Simulation summary

## decomposition of adsorbed Ni(CH₃N(CH₂)CH₂CH₂N(CH₃)CH₃)Cl₂ into adsorbed NiCl₂ and adsorbed CH₃N(CH₂)CH₂CH₂N(CH₃)CH₃ on the Al-terminated (100) surface of NiAl
rev-vdW-DF2 results
breaking Ni-N bond distance at the TS: 3.78 Å
TS imaginary mode frequency with a frozen slab (absolute value): 274 cm^-1
q_Bader(ads) at the TS: -3.39 e
ZPE difference between transition state and initial state: -0.10 eV